ZnO, Ag replacing Zn complexed with a vacant Zn site (Ag_Zn–Va_Zn), spin-1/2 center with charge 0, near-Cs symmetry by r2SCAN on HSE06 geometries -> net spin magnetization summed over all Ag sites 0.00 electrons, net spin magnetization summed over all O sites 0.93 electrons, net spin magnetization summed over all Zn sites 0.07 electrons